DFT results

With r2SCAN meta-GGA, we obtain for tetragonal PuRhAsH (space group P4/nmm, No. 129) a principal component of the electric field gradient at the hydrogen site of -0.13 ×10²¹ V/m², an EFG asymmetry parameter η at the H site of 0.25, an absolute value of eQV_zz/h at the hydrogen nucleus of 0.0088 MHz and a maximum hydrogen nuclear quadrupole resonance (NQR) frequency of 0.0071 MHz.